Calculated properties

nitrogen substituting for oxygen together with added fluorine near the amorphous Al2O3/amorphous InGaZnO4 interface, depth in a-InGaZnO4 = 6.5 Å, relative to interface 1 | HSE06 (remark: one site in one model; this method missed its lab check) | Fermi contact coupling of 14N at the atom carrying the most spin, charge state -1: 28.6 MHz
V_O with added N near the a-SiO2/a-InGaZnO4 interface (model 2), depth in a-SiO2 = 0.5 Å, relative to interface 2 | HSE06 (remark: one site in one model; this method missed its lab check) | Fermi contact coupling of 14N at the atom carrying the most spin, charge state +3: 43.8 MHz
near-interface O vacancy with added NH, for a-HfO2 on a-In2O3, depth in a-HfO2 = 1.0 Å, relative to interface 1 | HSE06 (remark: one site in one model; the passivant doesn't stay bonded at the defect; its depth differs with its charge; this method missed its lab check) | Fermi contact coupling of 14N at the atom carrying the most spin, charge state +3: 30.9 MHz
an O vacancy with added N near the interface of amorphous Al2O3 on bixbyite In2O3(001), 4.7 Å into the bixbyite In2O3 from interface 1 | HSE06 (remark: one site in one model; this method missed its lab check) | Fermi contact coupling of 14N at the atom carrying the most spin, charge state 0: 22.9 MHz